Computed values

lithium sodium carbonate (C2/m, #12) / MACE-MPA-0 (machine-learned potential) (remark: doubtful: the cell and its end members may not have kept one structure) / formation energy referenced to the C2/m phases of Na₂CO₃ and Li₂CO₃: 49.60 meV atom⁻¹
NaLi3C2O6 (C2/m) / DFT (PBEsol) (remark: doubtful: it includes the strain energy of another functional's geometry) / formation energy referenced to the C2/m phases of Na₂CO₃ and Li₂CO₃: 38.20 meV atom⁻¹